Calculated properties

With r2SCAN+rVV10, we obtain for PbY4Te3 (I4/mmm) a bulk modulus of 65 GPa.
With DFT-r2SCAN, we obtain for Dy2Co2Ga (Immm) a bulk modulus of 90 GPa.